Simulation summary

YRuAu (Imma), on the lattice of YRuIr
functional: optB88-vdW
density of states within about 0.2 eV of the Fermi level: 0.798 states/eV per atom

AgAlHfSe₄ (I4̄)
functional: SCAN+rVV10
remark: doubtful: it includes the strain energy of another functional's geometry
energy of formation: -0.86 eV/atom

HfNbSnTi (P4mm), under biaxial strain of +0.8% in the (001) plane
functional: PBEsol+SOC
volume: 19.1 Å³/atom

B₃Ga₂NSb₄ (R3m)
functional: revTPSS
calculated band gap: 0.00 eV

AuSb₂U (P4/nmm), under biaxial strain of +1% in the (001) plane
functional: HSE06
remark: doubtful: the result may have an error that comes from the set-up or the analysis
largest spin moment on one atom: 2.265 μB

CuAu-ordered In₀.₅Ga₀.₅P (P4̄m2), under biaxial strain of -1.2% in the (001) plane
functional: PBEsol
strain normal to the (001) plane: 1.183 %

CeSi2 (I41/amd)
functional: PBEsol
volume: 19.2 Å³/atom

BeHgCuSe3 (Imm2)
functional: r2SCAN
energy of formation: -0.39 eV/atom

C4H9Cl2F3O3PSeSb (P21/c)
functional: MS-PBEl
mean electron mass: 2.32 m_e

KNaSr2Cl6 (R3), -1.6% biaxial strain in the (10-10) plane
functional: HSE06
lattice constant c: 19.43 Å
density: 2.398 g/cm³
mean distance to the nearest neighbour: 2.876 Å
shortest distance from Cl to its first shell of neighbours: 2.838 Å
longest distance from Cl to its first shell of neighbours: 3.242 Å
strain normal to the (10-10) plane: 1.695 %

Hg₂PbTe₃ (P3̄m1)
functional: PBEsol
volume: 28.9 Å³/atom

PtTa2Te6 (C2/m)
functional: MS-B86bl
density of states within about 0.2 eV of the Fermi level: 0.503 states/eV per atom